Computed values

At the PBEsol level, Fe3NRe (Pm-3m) shows a density of 11.65 g cm⁻³, an average nearest-neighbor distance ⟨dNN⟩ of 2.026 Å, a unit-cell parameter a of 3.743 Å and a mean Re-site bond distance (CN = 12) of 2.646 Å.

According to r²SCAN, Ba2O9SrTi3 (Cmmm) (at 5 GPa) has an atomic volume of 12 Å³/atom.

According to PBE+U, FLi8O5V (P6_3) has an atomic volume of 10 Å³/atom.

At the PBEsol+U level, O5SbTa (Amm2) shows a Debye temperature from elastic wave velocities of 409.0 K.

At the rSCAN level, lithium iron nitride (Ibam) (+3.6% shear strain between [001] and [100]) shows a magnetic moment per atom of 0.4 μB/atom.

At the PET-OMAD-S+D3(BJ) (machine-learned potential) level, BiSb5Te6 (P3m1) shows an elastic tensor component C44 of 42.85 GPa.

According to HSE06, GaGeIn7Se7 (P3m1) has a computed E_gap of 0.0 eV.

According to SCAN, ordered GeS0.25Se0.25Te0.5 (Pm) (remark: doubtful: it includes the strain energy of another functional's geometry) has a formation energy from the elements of -0.1 eV/atom.